{"compound": "BaGa2Al2O7", "space_group": "R32, No. 155", "method": "DFT (PBEsol)", "remark": "doubtful", "hole eff. mass (directional harmonic avg.) [m_0]": 5.549}
{"compound": "InAl3PSb3", "space_group": "Pmm2, No. 25", "method": "r2SCAN meta-GGA", "hole eff. mass (directional harmonic avg.) [m_0]": 0.194, "shear modulus (VRH average) [GPa]": 32.19, "VRH Young's modulus [GPa]": 81.68, "Poisson's ratio (Voigt–Reuss–Hill average)": 0.269, "Vickers hardness predicted by an empirical model [GPa]": 4.861}